Calculated properties

- ordered Hf0.5Zr0.5O2 (space group Pc), defect pair of a Mg-for-Hf substitution and a Ga-for-Hf substitution, chemically ordered alloy: r2SCAN meta-GGA (remark: the host may rearrange around Ga_Hf–Mg_Hf(-1)) transition level above valence band (-1/-3) 0.64 eV
- ZnMoTeO6 (space group P21212), (001) surface, ending in 2 O over Mo: r2SCAN+rVV10 cleavage energy 34.2 meV/Å², tensile surface stress averaged over directions 0.1 N/m
- dinickel orthosilicate olivine, (110)-oriented surface, terminated by half a layer of Ni over 2 O, SiO, O, Ni, half a layer of Ni and Ni, from the bulk band edges: r2SCAN+U electron affinity 0.73 eV
- YCuSe2 (yttrium copper selenide) (space group C2/m), Mg-for-Y substitution, in the growth environment that most promotes this defect: r2SCAN with HSE06 band edges formation energy with Fermi level at valence band top (charge 0) 1.14 eV, formation energy with Fermi level at valence band top (charge -1) 1.18 eV